First-principles data

| Crystal | Space group | Method | Result |
|---|---|---|---|
| Dy2CuAu | Fm-3m | r2SCAN+SOC | density of states N(E) averaged over approximately EF ± 0.2 eV 1.665 states/eV per atom; maximum spin magnetic moment on a single atom 4.545 μB; maximum absolute site-resolved orbital moment m_orb 0.836 μB |
| Ti₂Os | P-3m1, no. 164 | SCAN | density of states N(E) averaged over approximately EF ± 0.2 eV 0.492 states/eV per atom; spin polarisation of the electronic states near the Fermi level 7.55 %; maximum spin magnetic moment on a single atom 1.195 μB |